DFT results

Si(100)-(2×1) passivated with one Cl per dimer atom (two per dimer), etch step (*Ge)2SiCl2 + Cl2(g) → (*Ge)SiCl3 + *GeCl (Cl2 breaking the Si-Ge back bond; once the site has reacted with 1 Cl2; Ge in place of two of the site's Si neighbours), lateral cell area of 1.18 nm² by r²SCAN+rVV10 (remark: includes the strain of a crowded layer) → zero-point correction to the activation barrier (from the adsorbed state) 0.00 eV, zero-point correction to the transition-state energy (relative to the separated reactants) 0.01 eV, zero-point correction to the adsorption energy before reaction 0.01 eV, zero-point correction to the reaction energy (from the separated reactants to the product) 0.04 eV